Task: estimate the HLE16 result for a substitutional Ni impurity at the In site in chalcopyrite copper indium sulfide (1/10 substitution).
Answer: total spin magnetic moment of the cell 2.999 μB and largest single-site spin moment (m_max) 1.205 μB